First-principles data

| Crystal | Space group | System | Functional | Remark | Surface formation energy [J m⁻²] |
|---|---|---|---|---|---|
| rock-salt lanthanum monoarsenide | - | (001) facet, slab thickness = 12.4 Å | PET-OMAD-S (machine-learned potential) | - | 0.5 |
| Al2Ga2SiO8 | C2/m | (001) facet, slab thickness = 22.5 Å | MACE-MPA-0+D3(BJ) (machine-learned potential) | - | 1.8 |
| TaTiSi4 | F222 | (110) facet, slab thickness = 4.2 Å | DFT-PBE | - | 1.9 |
| B33 NiZr | - | (001) facet, slab thickness = 6.0 Å | EAM (force field) | - | 2.0 |
| SnCdNa2S4 | I-42m | (001) facet, slab thickness = 6.6 Å | PET-OMat-S (machine-learned potential) | - | 0.5 |
| Ru (elemental ruthenium) | Fm-3m | (111) facet, slab thickness = 13.2 Å | DFT (LDA) | doubtful: it includes the strain energy of another functional's geometry | 2.9 |
| AgTaO3 (silver tantalate) | R-3c | (11-20) facet, slab thickness = 10.9 Å | DFT-PBEsol | - | 0.9 |
| CuAl2 | P2/m | (001) facet, slab thickness = 19.6 Å | DFT (LDA) | doubtful: it includes the strain energy of another functional's geometry | 1.2 |